Calculated properties

Compound	Symmetry	Functional	Result
Cs2TaF7	C2/c	r²SCAN shifted to the HSE06 gap	long-wavelength refractive index 1.52; optical permittivity ε$_{opt}$ 2.30; real refractive index (589 nm) 1.53; optical birefringence (λ → ∞) 0.026; 589 nm birefringence 0.027; V-number 80
C$_{13}$H$_{11}$BrO$_{2}$S	P$\bar{1}$	r²SCAN+SOC	SOC-induced valence-band spin splitting 0.00 meV; k-linear spin-splitting coefficient of the valence band 0.00 eV Å; conduction-band spin splitting 0.00 meV; coefficient α of the linear-in-k spin splitting in the conduction band 0.00 eV Å
K2PbRh2O6	C2/m	r2SCAN	linear pressure coefficient of E$_{g}$ 33.9 meV/GPa; calculated volume deformation potential of the band gap a$_{V}$ -2.75 eV; calculated direct-gap volume deformation potential a$_{V}$ -2.71 eV; bulk modulus 80.9 GPa
RbKNaBP$_{2}$	C2/m	HSE06	calculated direct gap E$_{g}$^dir 2.76 eV; calculated band gap with SOC 2.59 eV
Cs$_{3}$Pb$_{2}$F$_{9}$	P$\bar{3}$m1	r2SCAN	d$_{NN}$(Pb–F) 2.14 Å; d$_{NN}$(Cs–F) 3.20 Å
Cr$_{5}$Fe	Cmmm	r2SCAN	saturation magnetization 0.32 T; degree of spin polarisation at the Fermi energy 34 %
ZrPt$_{2}$Au	I$\bar{4}$m2	r2SCAN	Zr 4d projected DOS at the Fermi level (states/eV per Zr atom) 0.42; Pt 5d projected DOS at the Fermi level (states/eV per Pt atom) 0.12; Au 5d projected DOS at the Fermi level (states/eV per Au atom) 0.038
Ba$_{3}$OSe$_{2}$	C2/c	r²SCAN+rVV10	d$_{NN}$(Ba–O) 2.45 Å; d$_{NN}$(Ba–Se) 3.28 Å
FePd$_{12}$Al$_{3}$	P4/mmm	r2SCAN	formation enthalpy -0.49 eV/atom
Zr$_{2}$Ni$_{2}$Sn	Cmmm	r2SCAN	Bader partial charge averaged over Zr sites 1.49 e; Bader partial charge averaged over Ni sites -1.10 e; Bader partial charge averaged over Sn sites -0.77 e
YMn3(BO3)4	R3	r²SCAN+U	net magnetization 0.60 μ_B/atom
Zr$_{3}$Mn$_{2}$Al	P4/mmm	r2SCAN	real part of the dielectric constant at a wavelength of 633 nm -5.4; optical dielectric constant (imaginary part, 633 nm) 25
Nb$_{2}$FeB$_{2}$	Immm	r2SCAN	saturation magnetization 0.43 T; degree of spin polarisation at the Fermi energy 32 %
Zr$_{2}$GaSi	P2$_{1}$/m	r2SCAN	ε″ (interband, 3 eV) 14; ε″ (interband, 5 eV) 9.3
Sc$_{3}$Zr	Imm2	r2SCAN	ε″ (interband, 3 eV) 12; ε″ (interband, 5 eV) 4.4
NpGa3	Pm-3m	r2SCAN	atomic volume 19.4 Å^3/atom
CaY$_{3}$Fe	Pm$\bar{3}$m	r2SCAN	atomic volume 31.5 Å^3/atom
SrLaAl$_{3}$O$_{7}$	Cmm2	r2SCAN	number of 2p electrons per oxygen atom in filled states 5.2; band center ε_2p − E$_{VBM}$ of occupied O states -1.70 eV
Tb$_{2}$S$_{3}$	Pnma	r²SCAN shifted to the HSE06 gap	long-wavelength refractive index 2.65; optical permittivity ε$_{opt}$ 7.02; real refractive index (589 nm) 2.88; optical birefringence (λ → ∞) 0.035; 589 nm birefringence 0.044; direct absorption edge (α = 1 μm⁻¹) 2.09 eV
Tl$_{3}$Mg$_{2}$MnCl$_{9}$	P$\bar{3}$m1	r²SCAN+U+rVV10 shifted to the HSE06 gap	direct absorption edge (α = 1 μm⁻¹) 5.48 eV; calculated onset–gap separation (E$_{onset}$ − E$_{gap}$) 0.55 eV; direct absorption edge (α = 10 μm⁻¹) 5.92 eV; linear absorption coefficient (direct transitions, 589 nm) 0.00 per μm; ideal solar cell efficiency for a 0.5 μm thick absorber with direct absorption only 0.0 %
Fr$_{3}$MnF$_{6}$	I4/mmm	r²SCAN+U	net magnetization 0.40 μ_B/atom
cubic PbVO$_{3}$	-	r²SCAN+U	net magnetization 0.20 μ_B/atom
Zn$_{3}$PAt$_{3}$	Pm	r²SCAN+rVV10 shifted to the HSE06 gap	calculated onset–gap separation (E$_{onset}$ − E$_{gap}$) 0.13 eV; direct absorption edge (α = 10 μm⁻¹) 3.34 eV; linear absorption coefficient (direct transitions, 589 nm) 0.00 per μm; ideal solar cell efficiency for a 0.5 μm thick absorber with direct absorption only 16.9 %
Ca3Mg	Pm-3m	r2SCAN	real part of the dielectric constant at a wavelength of 633 nm -11; optical dielectric constant (imaginary part, 633 nm) 5.3